Calculated properties

compound  symmetry  functional  result
InOCl (indium oxide chloride)  Pmmn  hybrid DFT (HSE06)  calculated band gap 3.84 eV
Hf$_{2}$C  P-3m1  phonons alone in PBEsol, at 300 K  mean free path of electrons at 300 K 6.7 nm
Cs$_{3}$K$_{2}$ThP$_{3}$  P-1  r2SCAN+rVV10  net moment 0.00 μB/atom
ZnGa$_{2}$S$_{4}$ (zinc gallium sulfide)  P-42m  DFT (r2SCAN)  energy of formation -0.89 eV/atom